Computed values

With PET-OMAD-S (machine-learned potential), we obtain for V$_4$C (I4$_1$/amd) an E$_f$ of -0.3 eV per atom.
Calculations on LuBS$_3$ (C2/m) with r2SCAN+D3(BJ)-ATM+SOC yield an E$_f$ of -1.3 eV per atom.
Calculations on FeGa (Pm-3m) with LDA yield an E$_f$ of -0.2 eV per atom.
Calculations on Zn7S2Se2Te3 (R3m) with PBEsol yield an E$_f$ of -0.5 eV per atom.